Computed values

We ran DFT (LDA) on Hf2TiN3 in Immm and found that its density of states within about 0.2 eV of the Fermi energy is 0.382 states/eV per atom.
When ZnCo2In in No. 123 is calculated with DFT (LDA), the density of states within about 0.2 eV of the Fermi energy is 0.729 states/eV per atom and the mean Fermi speed is 2.912 10⁵ m/s.
When Sc2HfTaO in No. 123 is calculated with LAK, the density of states within about 0.2 eV of the Fermi energy is 0.924 states/eV per atom.
When TiNb2Si2C5 in No. 156 is calculated with MS-PBEl, the density of states within about 0.2 eV of the Fermi energy is 0.366 states/eV per atom.
When CuInPbTe3Se in No. 1 is calculated with r²SCAN+SOC, the density of states within about 0.2 eV of the Fermi energy is 0.187 states/eV per atom.
When CaN2 in No. 139 is calculated with DFT (PBEsol), the density of states within about 0.2 eV of the Fermi energy is 0.424 states/eV per atom, the mean Fermi speed is 5.721 10⁵ m/s, the directionally averaged bare plasma frequency is 5.656 eV, the ab-plane unscreened plasma frequency is 4.699 eV, the c-axis Drude plasma frequency is 7.199 eV and the product of resistivity and electron mean free path, averaged over directions is 9.762 10⁻¹⁶ Ω m².
When ZrIr2Zn in No. 123 is calculated with BLYP, the density of states within about 0.2 eV of the Fermi energy is 0.252 states/eV per atom and the mean Fermi speed is 5.588 10⁵ m/s.
We ran r²SCAN+SOC on Sc4As3S in No. 65 and found that its density of states within about 0.2 eV of the Fermi energy is 0.232 states/eV per atom.
We ran AM05 on Ti3In5 in Pmmm and found that its density of states within about 0.2 eV of the Fermi energy is 0.652 states/eV per atom.
When TaTi3Si2Ge2 in No. 6 is calculated with hybrid DFT (HSE06), the density of states within about 0.2 eV of the Fermi energy is 0.398 states/eV per atom.
We ran DFT (LDA) on AuSnIn2 in No. 6 and found that its density of states within about 0.2 eV of the Fermi energy is 0.378 states/eV per atom and its mean Fermi speed is 9.103 10⁵ m/s.
When TiPtCuAl in F-43m is calculated with DFT (PBEsol), the density of states within about 0.2 eV of the Fermi energy is 0.403 states/eV per atom, the mean Fermi speed is 2.636 10⁵ m/s, the G_VRH is 44.20 GPa, the E_VRH is 122.5 GPa, the C11 is 194.9 GPa and the C12 is 171.9 GPa.
We ran hybrid DFT (HSE06) on Ga4N3P in No. 156 and found that its density of states within about 0.2 eV of the Fermi energy is 0.039 states/eV per atom.
When VRu2Zn in No. 123 (under an applied pressure of 4 GPa) is calculated with DFT (PBEsol), the density of states within about 0.2 eV of the Fermi energy is 0.669 states/eV per atom and the mean Fermi speed is 3.557 10⁵ m/s.
When TiNbC2 in Pmm2 is calculated with MS-PBEl, the density of states within about 0.2 eV of the Fermi energy is 0.775 states/eV per atom and the mean Fermi speed is 2.784 10⁵ m/s.
We ran rVV10 on ordered CaGa0.5Al0.5 in No. 160 (lattice fixed to that of Ba2GaAl) and found that its density of states within about 0.2 eV of the Fermi energy is 0.491 states/eV per atom and its mean Fermi speed is 3.642 10⁵ m/s.